Calculated properties

crystal & case & theory & remark & initial-state Ga 1s core-level binding energy shift relative to the Ga average in the defect-free film [eV] & Ga 1s binding energy shift in the initial-state approximation, relative to the same atom without the defect [eV] \\
\hline
melt-quenched amorphous InGaZnO$_{4}$ (quench rate 270 K/ps) & Ga atom (bonded to 4 O; 3.15 Å from the defect) at an O vacancy holding one H (charge -1; as H on metal; the missing O was bonded to 2 In and 1 Ga; nearest metals In at 1.8 Å, Ga at 2.1 Å, In at 2.4 Å, In at 3.5 Å and Ga at 3.5 Å) & r2SCAN & not checked against measurements; a learned potential made the glass; it may ionize in a larger cell; metals trap two of the electrons, and in HSE06 such forms are almost never as stable as charge +1; without the cell's charged background, about 0.2 eV higher per unit of positive charge; with the core hole its sign may differ & 0.53 & -0.07 \\